First-principles data

beta-CrPO₄, (001) surface, terminated by half a layer of Cr over O by r²SCAN+U -> magnetic moment within the atomic spheres of the uppermost Cr atoms 2.33 μ_B